First-principles data

We ran r²SCAN+rVV10 on S3ScSn (space group R-3, rhombohedral) and found that its volumetric mass density is 3.54 g/cm^3, its ΔE vs. competing phases is 82 meV atom⁻¹ and its E_coh is 4.67 eV/atom. When the (001) surface of Sr4Ta3VO12 (space group P4/mnc) is calculated with r²SCAN, the workfunction is 2.6 eV. We ran r²SCAN+rVV10 on Ba4GaN4Zn (space group I41/amd, tetragonal) and found that its net magnetization is 0.0 Bohr magnetons per atom. We ran r²SCAN+U on Na3CaFe2(PO4)3 (space group C2/c) and found that its lowest optical phonon frequency is 77 1/cm.